Calculated properties

HCl* on Ru(0001) was studied in rev-vdW-DF2 (remark: some starts fell apart, so it may be short-lived), where its closest Cl(ads)–Ru(surf) contact equals 2.58 angstrom and its length of the Cl–H bond in the adsorbed state equals 1.31 angstrom.